DFT results

The reaction O-H* + O-NbF4* → (O)2NbF3* + HF (later ligand exchange; following O-H* + NbF5 → O-NbF4* + HF; the grafted Nb is bonded to one O and one OH of the surface) on non-crystalline SiO2 with 4.1 surface OH per nm² (1.45 nm² cell) was studied in r²SCAN+rVV10 (remark: one patch of a glass that a learned potential made; the saddle may be that of another motion), where its R(H-F) in the transition-state geometry, new bond equals 0.93 Å, its TS bond length of the O–H bond that is cleaved equals 2.99 Å, its TS bond length of the Nb–F bond that is cleaved equals 2.35 Å and its νi(TS), lower bound equals 213 cm^-1.